{"compound": "RbRa2Nb3O10", "space_group": "Cm", "method": "DFT-HSE06", "atomic volume [Å3/atom]": 15.0}
{"compound": "Ti3ReCu", "space_group": "I4mm", "method": "DFT-r2SCAN", "elastic shear modulus [GPa]": 61.4, "Young's modulus [GPa]": 163}
{"compound": "Na2Fe5O7", "space_group": "C2", "method": "DFT-r2SCAN", "formation energy from the elements [eV atom⁻¹]": -1.54}
{"compound": "hexagonal Ba2CrRuO6", "space_group": "P-6m2, no. 187", "method": "r2SCAN+U", "net magnetic moment μ [μB/atom]": 0.00}